Simulation summary

r2SCAN meta-GGA gives MoZrC₂ (space group P4/mmm, No. 123) (-0.75% (001) biaxial strain) an out-of-plane strain normal to (001) of 0.312 %. r2SCAN meta-GGA predicts that ordered Sn₀.₈₇₅Si₀.₁₂₅ (space group P3m1, No. 156) has a bulk modulus K of 46 GPa.